Calculated properties

| Compound | Symmetry | Functional | Result |
|---|---|---|---|
| orthorhombic Br1 Hg2 P1 | No. 51 | HSE06 hybrid DFT | calculated monolayer energy gap 1.59 eV |
| monoclinic Br1 F6 Li1 | No. 12 | r2SCAN+rVV10 | calculated monolayer energy gap 3.98 eV; calculated minimum direct band gap of the monolayer 4.05 eV |